Calculated properties

an extra P atom in amorphous Ta50N32O18 (relaxed from the largest voids, mean over sites) was studied in DFT-r2SCAN (remark: not checked against measurements; a learned potential made the glass; the glass settled further at some sites), where its formation energy in the P-rich limit (bulk P reference) equals -0.88 eV. B bound to the Ti vacancy in Ti2CN [I4_1/amd, tetragonal] (B at Ti vacancy, 1 N and 2 C neighbours, vacancy formation included, B from B2H6 releasing H2, elemental Ti reference) was studied in DFT-r2SCAN (remark: not checked against measurements), where its solution energy E_sol excluding zero-point energy equals 5.14 eV and its solution energy E_sol including zero-point energy equals 4.83 eV. The Cu interstitial in Mo3Si (trimolybdenum silicide) [Pm-3n, cubic] was studied in RPBE on r2SCAN geometries (remark: not checked against measurements), where its Cu defect formation energy (reference: elemental bulk Cu) equals 5.77 eV. Within HSE06 on r2SCAN geometries, an additional nickel atom in the amorphous MgAl2O4 matrix (charge state 0, averaged over the lowest-energy site in each cell) (remark: not checked against measurements; a learned potential made the glass; an electronic state is unsure) is found to have an insertion energy relative to an isolated Ni atom of -1.24 eV. Within DFT-r2SCAN, I bound to the Al vacancy in RhAl (rhodium aluminide) [Pm-3m, cubic] (I adjacent to 8 Rh and 6 Al, including the cost of creating the Al vacancy, relative to gas-phase I2 and pure aluminum) (remark: not checked against measurements) is found to have a solution energy E_sol excluding zero-point energy of 7.17 eV and a solution energy E_sol including zero-point energy of 7.19 eV. Within DFT-r2SCAN, a W dopant on an Os site in AlOs [Pm-3m, cubic] (chemical potentials bounded by the elemental phases or spontaneous vacancy formation, competing compounds not considered) (remark: not checked against measurements; may not be converged with the cell's size) is found to have a W impurity formation energy in the Os-rich limit, referenced to bulk W of 1.18 eV and a W impurity formation energy in the Al-rich limit, referenced to bulk W of 0.29 eV. One NO molecule in bond-switch-generated a-SiO2 of normal density (at the minimum-energy site of one simulation cell, centre 3.1 Å from the closest atom of the guest-free glass, closest contact O···O = 2.92 Å) was studied in rev-vdW-DF2 on r2SCAN+rVV10 geometries (remark: not checked against measurements; the glass is a bond-switching model; the search can miss sites where the gas takes an electron or reacts), where its incorporation energy E_inc (free-gas reference, negative means bound) equals -0.29 eV. Within r2SCAN+rVV10 on rescaled r2SCAN geometries, vacancy-trapped chlorine in Au (gold) [Fm-3m, cubic] (Cl coordinated by 12 Au, vacancy formation energy included, Cl referenced to gas-phase Cl2) (remark: not checked against measurements) is found to have a solution energy E_sol excluding zero-point energy of 0.86 eV and a ΔE_sol (with r2SCAN ZPE correction) of 0.86 eV.